First-principles data

* CaSn4 (space group I4/mmm, tetragonal): HSE06 hybrid DFT (remark: without LO-TO splitting) highest phonon wavenumber at q = 0 (without LO–TO splitting) 130 cm⁻¹
* BaSiF6 (space group Fm-3m, cubic): PBEsol+D3 (remark: without LO-TO splitting) highest phonon wavenumber at q = 0 (without LO–TO splitting) 713 cm⁻¹
* CuGePTe (space group R3m, rhombohedral): HSE06 hybrid DFT (remark: without LO-TO splitting) highest phonon wavenumber at q = 0 (without LO–TO splitting) 352 cm⁻¹
* HfTaGe (space group Ima2, orthorhombic): DFT (PBEsol) (remark: without LO-TO splitting) highest phonon wavenumber at q = 0 (without LO–TO splitting) 284 cm⁻¹
* GeO2 (space group P-3m1, trigonal): r²SCAN+D3(BJ) (remark: without LO-TO splitting) highest phonon wavenumber at q = 0 (without LO–TO splitting) 621 cm⁻¹; vs measured: GeO2 (rutile, P42/mnm): highest zone-centre phonon = 870 cm⁻¹ (single crystal, B2g, Raman)
* PtNbSe4 (space group P2/m, monoclinic): rVV10 (remark: without LO-TO splitting) highest phonon wavenumber at q = 0 (without LO–TO splitting) 221 cm⁻¹
* PbGe2SeTe2 (space group P3m1, trigonal): DFT-LDA (remark: without LO-TO splitting) highest phonon wavenumber at q = 0 (without LO–TO splitting) 180 cm⁻¹
* Hf2Zr3Rh (space group R-3m, rhombohedral): SevenNet-l3i5 (machine-learned potential) (remark: without LO-TO splitting) highest phonon wavenumber at q = 0 (without LO–TO splitting) 235 cm⁻¹
* ZrNi6Al (space group P4/mmm, tetragonal), external pressure of 16 GPa: MACE-MPA-0 (machine-learned potential) (remark: without LO-TO splitting) highest phonon wavenumber at q = 0 (without LO–TO splitting) 353 cm⁻¹
* Y2ScInN4 (space group Cmmm), -2.4% biaxial strain in the (001) plane: DFT (PBEsol) (remark: without LO-TO splitting) highest phonon wavenumber at q = 0 (without LO–TO splitting) 645 cm⁻¹
* LaAgCuZn3 (space group P-6m2, hexagonal): PET-MAD-S 1.6 (machine-learned potential) (remark: without LO-TO splitting) highest phonon wavenumber at q = 0 (without LO–TO splitting) 204 cm⁻¹
* GeBi2Se4 (space group R-3m, rhombohedral), external pressure of 1.5 GPa: GFN1-xTB (tight binding) (remark: without LO-TO splitting) highest phonon wavenumber at q = 0 (without LO–TO splitting) 214 cm⁻¹
* KAg2SbSe4 (space group I-42m, tetragonal), -1% isotropic strain within the (100) plane: DFT (PBEsol) (remark: without LO-TO splitting) highest phonon wavenumber at q = 0 (without LO–TO splitting) 241 cm⁻¹
* CdZn7S4Se4 (space group P3m1, trigonal): r2SCAN meta-GGA (remark: without LO-TO splitting) highest phonon wavenumber at q = 0 (without LO–TO splitting) 333 cm⁻¹
* WRuCoNi (space group Pmmm, orthorhombic), +2% isotropic strain within the (001) plane: r2SCAN meta-GGA (remark: without LO-TO splitting) highest phonon wavenumber at q = 0 (without LO–TO splitting) 262 cm⁻¹
* In7PSb6 (space group I-4m2, tetragonal): DFT (PBEsol) (remark: without LO-TO splitting) highest phonon wavenumber at q = 0 (without LO–TO splitting) 265 cm⁻¹
* ordered KSe0.75S0.25 (space group P3m1, trigonal): PBE0 (remark: without LO-TO splitting) highest phonon wavenumber at q = 0 (without LO–TO splitting) 374 cm⁻¹
* SrNiSi (space group P4/nmm, tetragonal), +1% isotropic strain within the (001) plane: HISS (remark: without LO-TO splitting) highest phonon wavenumber at q = 0 (without LO–TO splitting) 352 cm⁻¹
* In4GaP3Sb2 (space group R3m, rhombohedral), external pressure of 8 GPa: r2SCAN meta-GGA (remark: without LO-TO splitting) highest phonon wavenumber at q = 0 (without LO–TO splitting) 366 cm⁻¹
* rock-salt VC (space group Fm-3m), +3.38% shear strain between [110] and [001]: GFN1-xTB (tight binding) (remark: without LO-TO splitting) highest phonon wavenumber at q = 0 (without LO–TO splitting) 434 cm⁻¹
* PH4Br (space group P4/nmm, tetragonal): rVV10 (remark: without LO-TO splitting) highest phonon wavenumber at q = 0 (without LO–TO splitting) 2377 cm⁻¹
* CsLiZnSe2 (space group I-4m2): DFT (PBEsol) (remark: without LO-TO splitting) highest phonon wavenumber at q = 0 (without LO–TO splitting) 371 cm⁻¹
* MgAcGeBr (space group R-3m, rhombohedral): vdW-DF2 (remark: without LO-TO splitting) highest phonon wavenumber at q = 0 (without LO–TO splitting) 251 cm⁻¹
* RbNaH2I4 (space group I222, orthorhombic): HISS (remark: without LO-TO splitting) highest phonon wavenumber at q = 0 (without LO–TO splitting) 664 cm⁻¹